First-principles data

GFN1-xTB (tight binding) predicts that Nb3S8W (P-6m2, hexagonal) (ε_biax = +2% in the (0001) plane) has a density of states N(E) averaged over approximately EF ± 0.4 eV of 0.734 states/eV per atom, a strain energy of 6.990 meV per atom and a mean in-plane stress σ∥ (positive = tensile) of 3.033 GPa. PBE gives N6NbTa3V2 (P321, trigonal) (ε_biax = -1.6% in the (0001) plane) (remark: doubtful) a density of states N(E) averaged over approximately EF ± 0.4 eV of 0.210 states/eV per atom. TPSS predicts that N7Nb4Ta3 (I4mm, tetragonal) has a density of states N(E) averaged over approximately EF ± 0.4 eV of 0.453 states/eV per atom. r2SCAN predicts that HfN8Ta7 (Cmmm, orthorhombic) has a density of states N(E) averaged over approximately EF ± 0.4 eV of 0.364 states/eV per atom. PBE gives AlFe2Mo (I4/mmm, tetragonal) (ε_biax = -3% in the (001) plane) a density of states N(E) averaged over approximately EF ± 0.4 eV of 0.770 states/eV per atom, a maximum local spin moment of 1.042 Bohr magnetons, a strain energy of 25.14 meV per atom and a mean in-plane stress σ∥ (positive = tensile) of -9.497 GPa. r2SCAN gives MnFeCo2Pt2Ni2 (P4/mmm) (+1.2% biaxial strain in the (001) plane) a density of states N(E) averaged over approximately EF ± 0.4 eV of 0.709 states/eV per atom, a DOS spin polarization near EF of -51.74 % and a maximum local spin moment of 3.689 Bohr magnetons. PBE predicts that Mn2Ti (P6_3/mmc, hexagonal) has a density of states N(E) averaged over approximately EF ± 0.4 eV of 1.278 states/eV per atom. r2SCAN predicts that TaNbP2 (P-6m2) has a density of states N(E) averaged over approximately EF ± 0.4 eV of 0.213 states/eV per atom. optB88-vdW gives Pd2NI (P42) a density of states N(E) averaged over approximately EF ± 0.4 eV of 0.701 states/eV per atom. PBEsol predicts that MnMoN2 (P-6m2) (+2% biaxial strain in the (11-20) plane) has a density of states N(E) averaged over approximately EF ± 0.4 eV of 0.465 states/eV per atom, a maximum local spin moment of 2.159 Bohr magnetons, a strain energy of 15.09 meV per atom and a mean in-plane stress σ∥ (positive = tensile) of 12.72 GPa. r2SCAN predicts that Mo2ReS8W (Pmm2, orthorhombic) (+1.2% [010] uniaxial strain) has a density of states N(E) averaged over approximately EF ± 0.4 eV of 0.224 states/eV per atom. PBE predicts that AuK4Pb4Pd3 (C222, orthorhombic) has a density of states N(E) averaged over approximately EF ± 0.4 eV of 0.368 states/eV per atom. PBE gives NbPbSi2Ge4 (Pm) a density of states N(E) averaged over approximately EF ± 0.4 eV of 0.409 states/eV per atom. PBEsol gives Co2Pt5RuSi8 (Cm) a density of states N(E) averaged over approximately EF ± 0.4 eV of 0.247 states/eV per atom. AM05 gives Sb3Th5 (P6_3/mcm, hexagonal) (at p = 8 GPa) a density of states N(E) averaged over approximately EF ± 0.4 eV of 1.047 states/eV per atom. PBEsol gives HfNb2O8Zr (P-4m2, tetragonal) (+3% biaxial strain parallel to (001), zero out-of-plane strain) (remark: doubtful) a density of states N(E) averaged over approximately EF ± 0.4 eV of 0.501 states/eV per atom. LDA gives C2Ge5Pb (P3m1, trigonal) a density of states N(E) averaged over approximately EF ± 0.4 eV of 0.196 states/eV per atom. RPBE gives N3NbTa2 (P3, trigonal) (-0.8% [11-20] uniaxial strain) (remark: doubtful: the average over energy may be far from the value at the Fermi level itself, and can even change the other way) a density of states N(E) averaged over approximately EF ± 0.4 eV of 0.122 states/eV per atom. rev-vdW-DF2 gives WTa3Se2Te6 (P3m1) (remark: doubtful) a density of states N(E) averaged over approximately EF ± 0.4 eV of 0.628 states/eV per atom. PBEsol gives CoPd3Cu2Sn6 (P-3m1) (-3% uniaxial strain along [0001], other dimensions held) (remark: doubtful: the average over energy may be far from the value at the Fermi level itself, and can even change the other way) a density of states N(E) averaged over approximately EF ± 0.4 eV of 0.482 states/eV per atom. WC gives Cu3O12Ti4 (Im-3, cubic) a density of states N(E) averaged over approximately EF ± 0.4 eV of 0.306 states/eV per atom. GFN1-xTB (tight binding) gives Mo3ReS8 (P-6m2, hexagonal) (remark: doubtful: it relaxed to a cell whose proportions differ from the given one's by over 8%) a density of states N(E) averaged over approximately EF ± 0.4 eV of 0.198 states/eV per atom. As measured, unstrained FeSn2 (tetragonal, I4/mcm) has an ordered moment of 1.6 μB (for Fe, neutron diffraction). PBEsol gives FeSn2 (Fmmm) (+2% uniaxial strain along [001], other dimensions held) a density of states N(E) averaged over approximately EF ± 0.4 eV of 0.543 states/eV per atom, a maximum local spin moment of 1.732 Bohr magnetons, a strain energy of 4.424 meV per atom and a uniaxial tensile stress (negative in compression) of 3.805 GPa. r2SCAN gives RuCo3Si8 (Cmmm) (at 5 GPa) a density of states N(E) averaged over approximately EF ± 0.4 eV of 0.372 states/eV per atom.